DFT results

formula, case, method, remark, isotropic HFCC of ²⁹Si [MHz], ²⁹Si dipolar hyperfine coupling T (A∥ = a_iso + 2T) [MHz]
Si, "tin substitutional complexed with a monovacancy (SnSi–VSi), charge +1, spin 1/2, about C2h symmetry, nucleus: Si with 4 Si at 2.35 to 2.36 Å, 3.89 Å from the atom with the most spin, mean of 4 alike", r²SCAN on HSE06 geometries, sensitive to the k-mesh; the isotropic part lacks core polarization, -10.0, -2.97